When a two-dimensional crystal of orthorhombic V2O5 [Pmmn] (1 layer) is calculated with PBE+D3(BJ), the electron affinity (EA) is 6.71 eV. In experiments on V2O5 (Pmmn), the electron affinity is 6.46 eV.